Computed values

formula  symmetry  case  theory  remark  ΔHf [eV/atom]  experimental value
MoRh4  I4/mmm  -  r2SCAN+SOC  doubtful: it includes the strain energy of another functional's geometry  -0.08  -
CuW2Ta  Fm-3m, #225  -  PET-OMat-S (machine-learned potential)  -  0.43  -
Pb6Cd4Se4TeS5  Pm  -  DFT-PBEsol  -  -0.49  -
MnS6F2  C2/m, #12  ferromagnetically ordered  DFT-r2SCAN  doubtful: it includes the strain energy of another functional's geometry  -0.77  -
Ga4Zr4TiHf  P4/m, #83  -  PET-OMat-S (machine-learned potential)  -  -0.51  -
BaRh2Sn  Pmmn  -  DFT-HSE06  -  -0.58  -
Ni2CoMn  C2/m, #12  -  rVV10  doubtful: it includes the strain energy of another functional's geometry  0.06  -
Al4Rh7CoMn4  P-43m, #215  -  DFT-r2SCAN  doubtful: it includes the strain energy of another functional's geometry  -0.79  -
Sn4AgAu  Imma, #74  -  r2SCAN-L  doubtful: it includes the strain energy of another functional's geometry  0.06  -
Ru3NiSi4  R3  -  SevenNet-0 (machine-learned potential)  -  -0.63  -
Al4CoGd  Cmcm, #63  -  DFT-PBEsol  -  -0.53  -
NiCo3Ti4  Amm2, #38  -  DFT-r2SCAN  -  -0.31  -
SbGaN2  R-3m  -  RPA@r2SCAN  -  0.58  -
In5AgAuCo5  Cm, #8  -  SevenNet-l3i5 (machine-learned potential)  -  0.11  -
MnCu5  Amm2  -  PET-OMat-S (machine-learned potential)  not the ground state  0.08  -
TiZr4InN4  Cm, #8  -  DFT-r2SCAN  -  -1.05  -
Ga2Ta2O2BrCl7  P1, #1  -  r2SCAN+rVV10  -  -1.69  -
CuLi4Cl5  R3m, #160  -  DFT-PBEsol  -  -1.58  -
Sb3Se3O2  I4/mmm, #139  -  rev-vdW-DF2  -  -0.67  -
NiCoFeV  Pmmm, #47  -  DFT (LDA)  -  -0.25  -
Ti6O  P-31m, #162  -  DFT-HSE06  -  -0.86  -
Al2In2N3Sb  R3m, #160  -  DFT-r2SCAN  -  -0.60  -
CuLuSSe  C2/m, #12  -  PET-OMat-S+D3(BJ) (machine-learned potential)  -  -1.32  -
Ag3Na2FrSb2  R-3m, #166  -  DFT-PBEsol  -  -0.26  -
Ga3Ni10Nd  Fmm2, #42  -  DFT-PBE  -  -0.33  -
Bi2Mn6P  P-62m, #189  -  DFT-PBEsol  doubtful: it relaxed to a cell whose proportions differ from the given one's by over 8%  0.12  -
InPO  C2/m, #12  -  DFT (LDA)  doubtful: it includes the strain energy of another functional's geometry  -0.81  -
ordered TaSi0.5Ge0.5  Pmc2_1, #26  -  AM05  doubtful: it includes the strain energy of another functional's geometry  -0.30  -
AuLaS2  Pnnm, #58  -  DFT-r2SCAN  -  -1.62  -
Zr4B3C  Pm-3m, #221  -  PET-OMAD-S (machine-learned potential)  -  -0.50  -
Cu6Pt  Fmmm, #69  -  DFT-PBEsol  -  0.03  -
aluminum phosphate (AlPO4)  Cmcm, #63  -  DFT-r2SCAN  -  -2.87  AlPO4 (phase not stated): formation enthalpy -1733.8 kJ/mol (single crystal, 298 K)